Computed values

Task: estimate the rVV10 result for Pb3Zn3Te5Se in Cm, No. 8.
Answer: formation energy per atom -0.26 eV atom⁻¹

Q: What does vdW-DF3-opt2 give for InGa2Al3P6 in P3m1?
A: The formation energy per atom is -0.47 eV atom⁻¹.